First-principles data

Within PBE0-D3(BJ), gaseous YCl3(NH2Me) is found to have a dipole moment μ of 5.12 D, an ε_HOMO of -8.56 eV, a calculated HOMO-LUMO energy gap of 7.43 eV, a ZPE of 184.7 kJ/mol, a S°_298 of 435 J/(mol K) and a strongest infrared absorption peak, harmonic wavenumber of 363 cm⁻¹.
gaseous SiF3(O2CH) (name: trifluoro(formato)silane) was studied in ωB97M-V without VV10//ωB97X-D3(BJ), where its permanent dipole moment equals 2.17 D.
Within ωB97X-D3(BJ), gaseous WO2ClI is found to have a total dipole moment of 2.25 D.
gaseous GeEt2 (name: diethylgermanium) was studied in ωB97M-V without VV10//ωB97X-D3(BJ), where its permanent dipole moment equals 0.90 D.
gaseous Nb(NMe2)5 (name: pentakis(dimethylamido)niobium) was studied in ωB97M-V without VV10//ωB97X-D3(BJ), where its permanent dipole moment equals 0.62 D.
Within scalar-relativistic r2SCAN, a single gas-phase pair of neutral Sn and Lu atoms (lowest electronic state located, positive if the negative end points away from Lu) is found to have a permanent dipole moment (PDM) at R = 1.5 Å of 3.47 D, a permanent dipole moment (PDM) at R = 1.6 Å of 3.30 D, a permanent dipole moment (PDM) at R = 1.8 Å of 3.20 D, a permanent dipole moment (PDM) at R = 2 Å of 3.72 D, a permanent dipole moment (PDM) at R = 2.2 Å of 2.73 D and a permanent dipole moment (PDM) at R = 2.4 Å of 3.44 D.
gaseous Ti(OH) was studied in PBE0-D3(BJ) (remark: a ground state's spin is unsure), where its dipole moment μ equals 1.44 D, its ε_HOMO equals -4.72 eV, its calculated HOMO-LUMO energy gap equals 3.23 eV, its ZPE equals 30.1 kJ/mol, its S°_298 equals 254 J/(mol K) and its strongest infrared absorption peak, harmonic wavenumber equals 413 cm⁻¹.
an isolated pair of neutral Ca and Mn atoms (lowest electronic state found, positive if the Mn end is positive) was studied in scalar-relativistic r2SCAN, where its permanent dipole moment (PDM) at R = 1.8 Å equals -4.37 D, its permanent dipole moment (PDM) at R = 2 Å equals -4.07 D, its permanent dipole moment (PDM) at R = 2.2 Å equals -4.40 D, its permanent dipole moment (PDM) at R = 2.4 Å equals -0.34 D, its permanent dipole moment (PDM) at R = 2.6 Å equals -0.46 D and its permanent dipole moment (PDM) at R = 2.8 Å equals -0.62 D.
gaseous SiCl2(NHMe2) (name: dichloro(dimethylamine)silicon) was studied in ωB97M-V without VV10//ωB97X-D3(BJ), where its permanent dipole moment equals 6.05 D.
Within ωB97M-V without VV10//ωB97X-D3(BJ), gaseous TiCl3(OEt) (name: trichloro(ethoxo)titanium) is found to have a permanent dipole moment of 3.98 D.
Within PBE0-D3(BJ), gaseous Zn(nacnac)2 (nacnac: N,N'-dimethyl-2,4-pentanediiminato) is found to have a dipole moment μ of 0.00 D, an ε_HOMO of -5.04 eV, a calculated HOMO-LUMO energy gap of 4.67 eV, a ZPE of 1016.4 kJ/mol, a S°_298 of 662 J/(mol K) and a strongest infrared absorption peak, harmonic wavenumber of 1555 cm⁻¹.
gaseous YCl3(PMe3) was studied in PBE0-D3(BJ), where its dipole moment μ equals 5.39 D, its ε_HOMO equals -8.17 eV, its calculated HOMO-LUMO energy gap equals 7.05 eV, its ZPE equals 307.8 kJ/mol, its S°_298 equals 505 J/(mol K) and its strongest infrared absorption peak, harmonic wavenumber equals 359 cm⁻¹.